revTPSS gives Cs1 I6 Rb1 Sn1 (F-43m, no. 216) (remark: doubtful: the cell and its end members may not have kept one structure) an energy of mixing from Cs2SnI6 and Rb2SnI6 in the Fm-3m structure of 0.289 meV/atom.